DFT results

ZrNb4TaGe4 (space group P4/m) by LAK (remark: doubtful: it includes the strain energy of another functional's geometry) → mixing energy relative to Zr5TaGe4 and Nb5TaGe4 in the P4/m structure 5.640 meV per atom